Pd7Ge (Fm-3m) by DFT-r2SCAN → incompressibility 184 GPa